DFT results

GaAs/ZnS0.625Se0.25Te0.125 on GaAs(110) / HSE06 + spin-orbit coupling / VBM of the first layer relative to the second layer: 0.849 eV / calculated E_g(first layer): 1.304 eV / calculated E_g(second layer): 2.192 eV